Calculated properties

Compound; System; Theory; Remark; Barrier height for migration in the [0 1 0] direction [eV]
HfO₂ (hafnium(IV) oxide); K hopping between interstitial positions, monoclinic, 1+ charge state; DFT (r2SCAN); this method missed its lab check; 2.23